DFT results

compound	symmetry	case	lab value	theory	remark	result
rhombohedral O6 Se1 Sr3	#148	face: (0 0 1)	-	r²SCAN, with faces that a learned potential relaxed and DFT didn't	-	formation energy of a 5 nm particle, from slabs that a learned potential relaxed and DFT didn't -2.179 eV per atom
SiTeS	C2/m	-	-	r²SCAN	-	electronic permittivity by r2SCAN 4.81
orthorhombic Cu2 Pd1 Ti2	#71	spin polarization neglected	-	r²SCAN	-	formation energy -0.25 eV/atom
CsCuS4	P212121	-	-	r²SCAN	-	density 3.36 g/cm³; energy above competing phases 1 meV/atom; cohesive energy 3.26 eV/atom
triclinic Li6 Mg1 Ni7 O16	#2	-	-	r²SCAN	-	density 4.58 g/cm³; energy above competing phases 36 meV/atom; cohesive energy 4.51 eV/atom
Ba3Sr4O7	R-3m	-	-	G0W0 with spin-orbit coupling	-	computed band gap 4.70 eV
tetragonal Ca1 Nd2 Te4	#122	(110) slab	-	r²SCAN	on (110), next to Nd and Te	barrier to splitting gaseous H2 in r2SCAN 0.81 eV; barrier to splitting adsorbed H2 in r2SCAN 0.96 eV; transition-state energy for splitting H2 in r2SCAN 0.81 eV; energy of H2's fragments side by side in r2SCAN 0.77 eV
monoclinic Bi3 La1 S6	#11	-	-	r²SCAN+rVV10	-	magnetic moment 0.00 μB/atom
tetragonal Ag2 Mg1 Sn1 Te4	#121	(101) slab	-	r²SCAN	-	surface energy 0.30 J/m2
tetragonal Ag2 Cd1 Zn1	#123	-	-	r²SCAN	-	formation energy -0.05 eV/atom
Y2Cu2Ag	Cmmm	-	-	r²SCAN	-	volume 20.4 Å³/atom
hexagonal BaCoSiO$_{4}$ (barium cobalt orthosilicate)	#173	-	-	r²SCAN	-	volume 14.8 Å³/atom
hexagonal Bi3 O1 Te3	#176	(12$\bar{3}$1) slab	-	r²SCAN+rVV10	-	surface energy 0.40 J/m2
Ti6Ga2C	P4/mmm	-	-	PBEsol	-	bulk modulus 142 GPa
tetragonal Co1 N1 Sr1	#131	-	-	r²SCAN	-	largest atomic moment 1.43 μB; magnetisation 0.00 T; size of the spin polarisation at Fermi level 0.00 %; lead of parallel spins over the best other order -303 meV per magnetic atom
cubic Si1 W1	#198	-	-	r²SCAN	-	formation energy -0.16 eV/atom
hexagonal B6 Cr2 Li1	#191	-	-	PBEsol	-	shear modulus 213 GPa; Young's modulus 486 GPa
tetragonal Sr$_{3}$Al$_{2}$O$_{6}$ (tristrontium aluminate)	#139	-	-	a fit to the RPA's screening (on r²SCAN's bands)	-	inverse range of the screening 1.44 Å⁻¹
orthorhombic Cs1 Fe2 S3	#63	-	-	r²SCAN	-	computed band gap 1.41 eV
ZrPtSn	F-43m	-	-	r²SCAN	-	shear modulus 70 GPa; Young's modulus 182 GPa
orthorhombic La2 O5 Zr1	#62	neutral La vacancy, in the lanthanum-rich limit	-	r²SCAN	-	formation energy 12.21 eV
tetragonal N2 Sc1 Zr1	#123	tantalum dissolved at low concentration	-	r²SCAN	-	heat of solution of Ta -1.31 eV; heat of solution of Ta at saturation 0.68 eV; change of volume by one atom of Ta -4.1 Å³
triclinic Ag$_{2}$S$_{2}$O$_{7}$ (silver pyrosulfate)	#2	-	-	HSE06	-	computed least direct gap 4.67 eV; computed band gap with spin-orbit coupling 4.40 eV
TbCoSi	Pnma	-	-	r²SCAN	-	shear modulus 64 GPa; Young's modulus 156 GPa
orthorhombic Hf5 Sc5 Si6	#38	-	-	a learned potential, on slabs that it relaxed and DFT didn't	-	mean surface energy of the equilibrium shape, from slabs that a learned potential relaxed and DFT didn't 2.01 J/m²; share of the equilibrium shape on its main form of face, from slabs that a learned potential relaxed and DFT didn't 20 %; flatness of the equilibrium shape, from slabs that a learned potential relaxed and DFT didn't 1.11; elongation of the equilibrium shape, from slabs that a learned potential relaxed and DFT didn't 1.02; sphericity of the equilibrium shape, from slabs that a learned potential relaxed and DFT didn't 0.97
monoclinic C2 N1 Zr8	#12	neutral N vacancy, in the nitrogen-rich limit	-	r²SCAN	-	formation energy 4.25 eV
Ba2MgC6O6N6	R-3	(0001) surface	-	r²SCAN	-	surface energy 0.39 J/m2
tetragonal Bi2 Mg1 Sn1	#122	-	-	r²SCAN+rVV10	-	density 6.27 g/cm³; energy above competing phases 99 meV/atom; cohesive energy 2.62 eV/atom; states at Fermi level 0.00 per eV per atom
rhombohedral Al1 Ga1 Sb2	#160	Ca substituting for Ga	-	the study of a defect (r²SCAN, against HSE06's band edges)	-	defect's formation energy in mid-gap, under the growth that favours it 1.84 eV; defect's formation energy in mid-gap on its cheapest site, under the growth that favours it 1.84 eV
trigonal Ta$_{2}$N (ditantalum nitride)	#162	(0001) slab, slab: large	-	BEEF-vdW, on RPBE's structures	-	adsorption energy of O by BEEF-vdW -3.14 eV
orthorhombic Ac1 Au3 Zn2	#63	-	-	r²SCAN	-	magnetic moment 0.00 μB/atom
cubic Sr$_{2}$Ta$_{2}$O$_{7}$ (strontium pyrotantalate)	#227	-	Sr2Ta2O7 (Cmcm): band gap = 4.5 eV	HSE06	-	computed band gap 3.08 eV